Crystal, Case, Theory, Remark, Result
Rh(CH₂CHCH₂)₃ on CO-precovered Rh(211) (7.3 CO/nm²), 1.78 nm² cell, rev-vdW-DF2, this method missed its lab check on clean surfaces; an adsorbed state may be short-lived, adsorbate binding energy (negative = attractive) -2.52 eV
"EtSH adsorbed on Si(111), with one F on each top Si atom", "coverage 0.87 per nm², intact", rev-vdW-DF2//r2SCAN+rVV10, not checked against measurements; an idealized termination, "electronic adsorption energy ΔE_ads, exothermic negative -0.29 eV"
SiMe3Cl adsorbed on bare Ru(10-10), "coverage 1.09 per nm², intact", r2SCAN+rVV10, "this method missed its lab check; at best metastable, as a reacted form is lower in r2SCAN+rVV10", "electronic adsorption energy ΔE_ads, exothermic negative -1.15 eV"
SiHCl3 adsorbed on bare Pd(111), "coverage 0.95 per nm², intact", r2SCAN+rVV10, "this method missed its lab check; at best metastable, as a reacted form is lower in r2SCAN+rVV10", "electronic adsorption energy ΔE_ads, exothermic negative -0.85 eV"
CH3 adsorbed on Al/Sc-terminated Al3Sc(111) precovered with 10.3 Sc per nm², 1.16 nm² cell, rev-vdW-DF2, this method missed its lab check on clean surfaces, adsorbate binding energy (negative = attractive) -2.84 eV; ΔE_ads relative to the clean surface (positive = weaker adsorption) -0.67 eV
"TaCl5 adsorbed on fluorinated monoclinic ZrO2(-111), with 18.0 F per nm²", "coverage 0.75 per nm², intact", HSE06-D3//r2SCAN+rVV10, "not checked against measurements; the surface is metastable, as it has a lower form; a bond of the surface opens", "electronic adsorption energy ΔE_ads, exothermic negative -1.22 eV"
ZrCl₄ on clean Cu(110), "coverage 0.93 per nm², intact", vdW-DF2, the same calculation in r2SCAN+rVV10 missed its lab check, "electronic adsorption energy ΔE_ads, exothermic negative -0.87 eV"
N₂H₄ adsorbed on bare bixbyite-structured Y₂O₃(111), "coverage 0.52 per nm², intact", rev-vdW-DF2//r2SCAN+rVV10, -, "electronic adsorption energy ΔE_ads, exothermic negative -1.40 eV"
CH₃(ads) on NbSi₂(101̄2) with Si termination and a precoverage of 11.7 Si/nm², 1.53 nm² cell, optB88-vdW//rev-vdW-DF2, the same calculation in rev-vdW-DF2 missed its lab check on clean surfaces; the layer has a lower arrangement that the search missed, adsorbate binding energy (negative = attractive) -2.82 eV; ΔE_ads relative to the clean surface (positive = weaker adsorption) -0.34 eV
AlCl₂(iPr-amd) adsorbed on Al-terminated NiAl(100), "iPr-amd: N,N'-diisopropylacetamidinate", r2SCAN+rVV10//rev-vdW-DF2, the same calculation in rev-vdW-DF2 missed its lab check, "adsorbate binding energy (negative = attractive) -2.86 eV; formation energy E_f with respect to solid aluminum and gaseous CH₄, NH₃, HCl and H₂ 0.90 eV"
"EtSH adsorbed on GaN(10-10), with one F on each top Ga and one H on each top N", "coverage 1.01 per nm², intact", RPBE-D3//r2SCAN+rVV10, not checked against measurements, "electronic adsorption energy ΔE_ads, exothermic negative -0.67 eV"
O₃ adsorbed on α-cristobalite SiO₂(101) with 4.9 Si-H per nm², "coverage 0.61 per nm², intact", r2SCAN+rVV10, "not checked against measurements; at best metastable, as a reacted form is lower in r2SCAN+rVV10", "electronic adsorption energy ΔE_ads, exothermic negative -0.25 eV"
"MgCp2 adsorbed on chlorinated rutile TiO2(110), with 2.6 terminal Cl and 2.6 bridging Cl per nm²", "coverage 0.87 per nm², intact", RPBE-D3//r2SCAN+rVV10, not checked against measurements; depends on the slab's thickness, "electronic adsorption energy ΔE_ads, exothermic negative -0.84 eV"
CO/GaP(110) adsorption system with a bare substrate, "coverage 0.80 per nm², intact", ωB97M-V//r2SCAN+rVV10, the same calculation in r2SCAN+rVV10 missed its lab check, "electronic adsorption energy ΔE_ads, exothermic negative -0.38 eV"
CF₄ on clean Ti(0001), "coverage 0.84 per nm², intact", r2SCAN+rVV10, this method missed its lab check; the program warned about an electronic state; the slab's magnetism is unchecked; the slab's magnetism is probably much exaggerated, "electronic adsorption energy ΔE_ads, exothermic negative -0.16 eV"
HBr adsorbed on the clean adatom–rest-atom reconstructed Ge(111)-(2×2) surface, "coverage 0.60 per nm², intact", RPBE-D3//r2SCAN+rVV10, "the same calculation in r2SCAN+rVV10 missed its lab check; at best metastable, as a reacted form is lower in r2SCAN+rVV10", "electronic adsorption energy ΔE_ads, exothermic negative -0.33 eV"
"WBr₅ adsorbed on the H-precovered (7.2 nm⁻²), Si-terminated (112) surface of tetragonal WSi₂", 1.24 nm² cell, rev-vdW-DF2, "this method missed its lab check on clean surfaces; the layer rearranges into a higher form than its reference, and a lower one may exist", adsorbate binding energy (negative = attractive) -1.87 eV; ΔE_ads relative to the clean surface (positive = weaker adsorption) 1.55 eV
HBr/H-diamond(111) adsorption system (one H per top C atom), "coverage 1.14 per nm², intact", r2SCAN+rVV10, not checked against measurements, "electronic adsorption energy ΔE_ads, exothermic negative -0.16 eV"
acetylacetone (enol) adsorbed on β-Si3N4(0001) with 6.0 Si-H and 6.0 NH per nm², "coverage 0.67 per nm², intact", HSE06-D3//r2SCAN+rVV10, not checked against measurements, "electronic adsorption energy ΔE_ads, exothermic negative -0.64 eV"
N₂ adsorbed on Mo(110) with an Cl precoverage of 8.9 nm⁻², 1.12 nm² cell, optB88-vdW//rev-vdW-DF2, the same calculation in rev-vdW-DF2 missed its lab check on clean surfaces, adsorbate binding energy (negative = attractive) -0.16 eV
CH3 adsorbed on Al-terminated Al3Ti(110) precovered with 12.1 C per nm², 1.4 nm² cell, optB88-vdW//rev-vdW-DF2, the same calculation in rev-vdW-DF2 missed its lab check on clean surfaces; the surface itself rearranges; the layer rearranges into a lower form than its reference; the search may have missed a lower arrangement of the layer; may include a further rebuilding of the surface, adsorbate binding energy (negative = attractive) -2.48 eV; ΔE_ads relative to the clean surface (positive = weaker adsorption) -0.53 eV
(CH₃)₃CNH₂ on acac-precovered Ir(111) (3.1 acac/nm²), "1.61 nm² cell, acac: acetylacetonate", rev-vdW-DF2, "this method missed its lab check on clean surfaces; the layer rearranges into a higher form than its reference, and a lower one may exist; the layer has a lower arrangement that the search missed; the search may have missed a lower arrangement of the layer", adsorbate binding energy (negative = attractive) -0.44 eV
Si₂H₆ adsorbed on Si-terminated IrSi(011) (b < a < c) precovered with 8.9 Cl nm⁻², 1.57 nm² cell, rev-vdW-DF2, this method missed its lab check on clean surfaces, adsorbate binding energy (negative = attractive) -0.31 eV
Co(acetylacetonate)3 adsorbate on the Co(0001) slab, acac: acetylacetonate, optB88-vdW//rev-vdW-DF2, the same calculation in rev-vdW-DF2 missed its lab check, "adsorbate binding energy (negative = attractive) -2.55 eV; ΔE_f [Co(s), CH₄(g), H₂O(g), H₂(g) reference] 12.76 eV"
Al(CH3)2Cl adsorbed on Al/Rh-terminated RhAl(110) precovered with 3.0 CH2CHCH2 per nm², 1.01 nm² cell, rev-vdW-DF2, this method missed its lab check on clean surfaces, adsorbate binding energy (negative = attractive) -1.47 eV; ΔE_ads relative to the clean surface (positive = weaker adsorption) 0.15 eV
CoCp2 adsorbed on amorphous HfO2 with 6.7 F per nm², "coverage 0.84 per nm², intact", ωB97M-V//r2SCAN+rVV10, "not checked against measurements; one small patch, and a learned potential made the glass; the surface is metastable, as it has a lower form", "electronic adsorption energy ΔE_ads, exothermic negative -1.20 eV"
"SiMe3(NHSiMe3) adsorbed on fluorinated rutile SnO2(110), with 4.7 terminal F and 4.7 bridging F per nm²", "coverage 0.78 per nm², intact", r2SCAN+rVV10, "not checked against measurements; the gap nearly closes, so it's sensitive to the cell and method; depends on the slab's thickness", "electronic adsorption energy ΔE_ads, exothermic negative -1.02 eV"
atomic Br adsorbed on Si-terminated TaSi2(10-12) precovered with 3.9 Cl per nm², 1.53 nm² cell, RPBE//rev-vdW-DF2, the same calculation in rev-vdW-DF2 missed its lab check on clean surfaces, adsorbate binding energy (negative = attractive) -2.49 eV; ΔE_ads relative to the clean surface (positive = weaker adsorption) 0.14 eV
TMG on clean Re(0001), "coverage 0.95 per nm², intact", r2SCAN+rVV10, "this method missed its lab check; at best metastable, as a reacted form is lower in r2SCAN+rVV10", "electronic adsorption energy ΔE_ads, exothermic negative -1.87 eV"
"Hf(NMe2)4 adsorbed on 4H-SiC(000-1), with one H on each top C atom", "coverage 1.02 per nm², intact", r2SCAN+rVV10, not checked against measurements, "electronic adsorption energy ΔE_ads, exothermic negative -0.72 eV"
"adsorbed SiHCl₃ on CoSi(100) (mixed Co/Si termination, Cl precoverage 8.5 nm⁻²)", 1.17 nm² cell, RPBE//rev-vdW-DF2, the same calculation in rev-vdW-DF2 missed its lab check on clean surfaces; the surface itself rearranges, adsorbate binding energy (negative = attractive) 0.21 eV
InMe3 adsorbed on bare Nb(110), "coverage 0.81 per nm², intact", rev-vdW-DF2, "the same calculation in r2SCAN+rVV10 missed its lab check; at best metastable, as a reacted form is lower in r2SCAN+rVV10", "electronic adsorption energy ΔE_ads, exothermic negative -1.93 eV"